Simulation summary

crystal	symmetry	case	method	remark	enthalpy of formation [eV atom⁻¹]
monoclinic Sb8S6TeSe5	Pm	-	MACE-MPA-0+D3(BJ) (machine-learned potential)	-	-0.3
cubic Al4YLa3O12	Im-3m	-	MACE-MPA-0 (machine-learned potential)	-	-3.4
trigonal PtSeTe	P3m1	two-dimensional structure, number of layers: 1	DFT-LDA	doubtful: it includes the strain energy of another functional's geometry	-0.2
PtCrSb2	P-3m1	-	GGA-PBE	doubtful: it includes the strain energy of another functional's geometry	-0.1
Ti2AgIn	P4mm	-	DFT-LDA	-	-0.1
monoclinic Al5GaP4Sb2	Cm	-	GGA-PBEsol	-	-0.3
tetragonal RuHfSr2O6	I4/m	-	GGA-PBE	-	-2.6
rhombohedral LuOF	R-3m	-	DFT-LDA	-	-4.1
RuNbO4	Cmmm	-	GGA-PBE	doubtful: it includes the strain energy of another functional's geometry	-1.8
As2Te3	-	two-dimensional structure	GGA-PBEsol	-	0.1
monoclinic In6Te4SeS	Cm	-	PBE+D3(BJ)	-	-0.3
monoclinic Ni2MoFe2	C2/m	-	GGA-PBEsol	doubtful: it includes the strain energy of another functional's geometry	0.1